DFT results

[HSE06] tetragonal Rb₂FeF₅ [P4/mmm], +3% strain along the [001] axis, no transverse cell relaxation (remark: doubtful: two programs disagree under PBEsol): calculated band gap = 4.70 eV
[GGA-PBEsol] rhombohedral Ni₄In₃Sn₃Sb₂ [R3m]: calculated band gap = 0.00 eV
[GGA-PBEsol] monoclinic Zn₆SSe₂Te₃ [Pm], +1.5% (001) biaxial strain: calculated minimum direct band gap = 0.888 eV
[r²SCAN] trigonal SrMnSO₆ [P312]: highest spin magnetic moment among all atomic sites = 2.594 Bohr magnetons, orbital magnetic moment of the most magnetic element = -0.016 Bohr magnetons
[SCAN] tetragonal FeCoNi₄Zn₂C₂ [I4/mmm]: mean density of states in a window of roughly ±0.2 eV centred on E_F = 0.499 states/eV per atom
[MACE-MPA-0 (machine-learned potential)] BaPbTa2O6 [P4/mmm]: lowest optical phonon frequency at Γ (imaginary shown as negative) = 51.66 cm⁻¹
[GGA-PBEsol] tetragonal Sc₂MnAg [P4/mmm]: mean density of states in a window of roughly ±0.2 eV centred on E_F = 0.925 states/eV per atom, avg. Fermi velocity v_F = 2.987 10⁵ m/s, spin polarisation near the Fermi level = -46.72 %, highest spin magnetic moment among all atomic sites = 1.298 Bohr magnetons
[GGA-PBEsol] orthorhombic Rb₂MgPo₂ [Ibam]: hole conductivity effective mass (directional harmonic mean) = 1.194 m_0
[r²SCAN] hexagonal Zr₄TiC₂Se [P6̄m2]: elastic modulus C33 = 240.1 GPa, elastic modulus C44 = 88.35 GPa, Poisson's ratio (Voigt–Reuss–Hill average) = 0.222, v_L (polycrystal) = 6.403 km s⁻¹, polycrystalline shear wave velocity = 3.830 km s⁻¹, elastic-constant Debye temperature T_D = 490.1 K
[SevenNet-0 (machine-learned potential)] rhombohedral SrBi₂NbO₆ [R3] (remark: doubtful: it relaxed to a cell whose proportions differ from the given one's by over 8%; without LO-TO splitting): highest phonon wavenumber at q = 0 (without LO–TO splitting) = 588 cm⁻¹
[HSE06] W2RuPt [P4/mmm]: calculated band gap = 0.00 eV
[HSEsol] orthorhombic Pt₃MoSe₆Te₂ [Pmm2]: calculated band gap = 0.00 eV
[GGA-PBEsol] alpha-cristobalite SiO₂: static dielectric constant ε_0 = 4.0; vs experiment: static permittivity 3.81 (cristobalite, ceramic, microwave frequency)
[HSE12s] orthorhombic KCr₂F₇ [Cmmm], using the KTi₂F₇ cell parameters: net spin moment = 0.60 μ_B/atom
[PET-OMat-S (machine-learned potential)] rhombohedral Ni₄GeS₄Se [R3m]: lowest optical phonon frequency at Γ (imaginary shown as negative) = 61.83 cm⁻¹
[PET-OMat-S (machine-learned potential)] Y2Pt5Si2 [P4/mmm] (remark: without LO-TO splitting): highest phonon wavenumber at q = 0 (without LO–TO splitting) = 444 cm⁻¹
[r2SCAN+rVV10] rhombohedral Li₂RuBr₆ [R3̄]: volume per atom = 24.3 Å³ per atom
[GGA-PBEsol] cubic LuAu₂Sn [Fm3̄m]: enthalpy of formation = -0.66 eV per atom
[r²SCAN] Sn₃S₄Se₂, two-dimensional (2D) nanosheet: calculated minimum direct band gap = 1.294 eV
[r²SCAN] tetragonal InScB₂N₄ [I4̄2m]: m_e* = 0.61 m_0
[r²SCAN] hexagonal Ba₂In [P6̄2m]: volume per atom = 46.1 Å³ per atom
[GGA-PBEsol] GdCuSTe [R-3m], +0.5% uniaxial strain along [0001]: volume per atom = 23.1 Å³ per atom
[LAK] monoclinic Ca₂HgO₂I₂ [C2/m]: enthalpy of formation = -1.94 eV per atom
[MACE-MPA-0+D3(BJ) (machine-learned potential)] monoclinic Be₂Cl₃I [Cm]: lowest optical phonon frequency at Γ (imaginary shown as negative) = 51.63 cm⁻¹
[HSE06] CsRbAg6Te4 [C2/m], +0.8% uniaxial strain along [001]: volume per atom = 39.9 Å³ per atom
[HSE06] monoclinic Fe₂Ni₃Pd₄ [C2/m] (remark: doubtful: it includes the strain energy of another functional's geometry): enthalpy of formation = -0.26 eV per atom
[r2SCAN+rVV10] monoclinic VPt₃S₈ [C2/m]: enthalpy of formation = -0.62 eV per atom
[SevenNet-0 (machine-learned potential)] tetragonal Sn₃Bi [I4̄2d] (remark: without LO-TO splitting): highest phonon wavenumber at q = 0 (without LO–TO splitting) = 103 cm⁻¹
[r²SCAN] monoclinic HgScAlSe₂Te₂ [C2], using the HgAlGaSe₂Te₂ cell parameters: calculated minimum direct band gap = 1.463 eV
[PBEsol+DMFT] tetragonal VPd₆In [P4/mmm], under an applied pressure of 10 GPa: max. long-lived d moment (PM state) = 0.971 Bohr magnetons, maximum equal-time d-shell moment = 2.109 Bohr magnetons, effective mass enhancement = 1.777
[HSE06] trigonal InAl₃As₂P₂ [P3m1]: calculated minimum direct band gap = 2.409 eV
[RPA@r2SCAN] cubic LiNbRuGe [F4̄3m] (remark: doubtful: it includes the strain energy of another functional's geometry): enthalpy of formation = -0.46 eV per atom